Calculated properties

With r2SCAN, we obtain for N_O in amorphous In-Ga-Zn-O (In:Ga:Zn = 2:2:1) (charge +1, as N bonded to an O, with O bonded to Ga at 1.95 Å, Zn at 2.06 Å, In at 2.29 Å, and N bonded to Ga at 1.91 Å, Ga at 2.22 Å, In at 2.25 Å) (remark: a learned potential made the glass) a d_O-N of 1.583 Å, a highest local vibrational mode frequency of the defect (harmonic, frozen host) of 719 1/cm, a Bader charge q_Bader of that O of -0.94 e and a Bader charge q_Bader of that N of -0.94 e.
Calculations on BN_ads → B_ads + N_ads on NiSi(111), Ni/Si-terminated with rev-vdW-DF2 (remark: the barrier may be far too high, as the path may not begin at the reactant's lowest pose) yield a B-N separation at the saddle point for the dissociating bond of 2.25 Å, a transition-state imaginary-mode wavenumber with immobile slab atoms, sign dropped of 82 1/cm, a Bader charge on the adsorbate in the transition state (net) of -2.59 e and an E_ZPE(TS) − E_ZPE(IS) of -0.07 eV.
Calculations on an In dangling bond with two As and one O back bonds near the interface between HfO2 and In-terminated InAs(001) (0.3 Å into the InAs from interface 1, the upper cation-terminated (001) face of InAs against HfO2, total charge 0, reaction: In• + H2 → In-H + H) with RPBE (remark: one path at one site in one model; the released atom ends up bonded, not free; an end point may not be fully relaxed; not checked against measurements) yield a forward activation energy of 1.35 eV.
Calculations on an H atom (of a hydroxyl; nearest O at 0.980 and 1.93 Å; its O has In at 2.11 Å (which has 6 O), In at 2.14 Å (6 O)) at interstitial H (charge +1; as a hydroxyl; nearest metals In at 2.6 Å, Zn at 2.6 Å, In at 2.6 Å, Ga at 2.7 Å and Zn at 2.9 Å) in amorphous InGaZnO4 cooled from the melt at 3 K/ps with LAK on r²SCAN geometries (remark: such values missed their lab check, which had only other elements; a learned potential made the glass; includes a lasting rearrangement of the glass) yield a C_Q (e²qQ/h) of ²H of 0.247 MHz and a quadrupolar asymmetry parameter ηQ of 0.11.
With RPBE//r²SCAN+rVV10, we obtain for the reaction BH3(g) → BH2* + H* (dissociative adsorption) at the two atoms of one dimer (bare Si and bare Si) on clean Si(001)-2×1, strained by −3.0% in its plane (2.22 nm² cell) (remark: r2SCAN+rVV10 missed its lab check on barriers) a forward reaction barrier from the adsorbed state of 0.08 eV, a transition state energy with respect to the isolated reactants of -1.47 eV and an energy barrier of the reverse step of 0.04 eV.
With PBEsol, we obtain for a Ge_{i} center in sapphire (Al2O3) (in the lowest-energy configuration along its migration path) (remark: not checked against measurements) a V_rel (q = 0) of 30.4 Å3.
With rev-vdW-DF2, we obtain for NF3 on TiN(111) terminated by a complete O layer in the following N positions, with H on one third of the O (coverage 1.08 per nm², reacted: split into NF2 (on Ti) and F (on Ti), 1 F-N bond opened) (remark: not checked against measurements; an idealized termination; other products may be lower) an E_ads for reactive adsorption from the gas phase (negative if exothermic) of -3.03 eV.
With transition-state theory on r²SCAN+rVV10, we obtain for the ligand transfer F* + Hacac → acac* + HF, which hands acac to a top Zr atom (originally bonded to 6 F) on β-ZrF4(-111) (1.80 nm² cell) (remark: this method missed its lab check on barriers; a higher saddle may lie on the way; the barrier may be largely the molecule's release from another site; the products lie above the transition state) a log10 k (k in s⁻¹) at 150 °C, starting from the adsorbed state of 1.8, a log10 k (k in s⁻¹) at 250 °C, starting from the adsorbed state of 3.7 and a log10 k (k in s⁻¹) at 350 °C, starting from the adsorbed state of 5.1.
With rev-vdW-DF2, we obtain for the reaction CH3Cl* → CH3* + Cl* on Si-terminated TiSi(210) (axes b < c < a) (remark: this method missed its lab check) an activation energy (Ea) relative to the adsorbed reactant state of 0.99 eV and a transition-state level on the energy profile, with the gas-phase reactant as zero of 0.26 eV.
Calculations on the aq. reaction producing SiH3(NH2) + BF(OH)2 from HF + B(OH)2(NHSiH3) (in pure water, 1 M undissociated molecules, continuum solvation only) with ωB97M-V/C-PCM//B3LYP-D4 (remark: ωB97M-V favors borates' fluorination far too much, to judge by measurements) yield a free energy of reaction ΔGr (T = 25 °C) of -41.1 kJ/mol.
Calculations on CH2NH2* dissociation into CHNH2* and H* on the Si-terminated C49-TiSi2(021) surface (a < c < b) with harmonic transition-state theory on rev-vdW-DF2 (remark: this method missed its lab check on barriers) yield a decadic logarithm of the forward rate coefficient in s⁻¹ at 200 °C of 0.7, a decadic logarithm of the forward rate coefficient in s⁻¹ at 300 °C of 2.8, a decadic logarithm of the forward rate coefficient in s⁻¹ at 400 °C of 4.4 and a log10 of the reverse rate constant in s⁻¹ at 300 °C, per site at unit coverages of 5.7.
Calculations on the band of the antisymmetric N-H stretch of weakly hydrogen-bonded NH2 bonded to Al (4 modes per cell) at the reacting site before the step N-H* + Hf(NMe2)4 → N-Hf(NMe2)3* + HNMe2 on AlN(10-10) fully covered with Al–NH2 and N–H groups (one adsorbate per top-layer Al or N) (0.9 nm² surface cell) with PBEsol yield an intensity-weighted centroid of the harmonic frequencies of 3467 1/cm.